{"compound": "amorphous InGaZnO4 (cooled at 270 K/ps)", "system": "In atom (bonded to 5 O; 2.02 Å from the defect) at an O vacancy (charge +2; the missing O was bonded to 2 In and 1 Zn; nearest metals Zn at 2.0 Å, In at 2.0 Å, In at 2.6 Å, Ga at 3.1 Å and Ga at 3.2 Å)", "method": "LAK on r²SCAN geometries", "remark": "such values missed their lab check, which had only other elements; a learned potential made the glass; the sign means little, as η is near 1", "nuclear quadrupole interaction constant C_Q(¹¹⁵In) [MHz]": 129}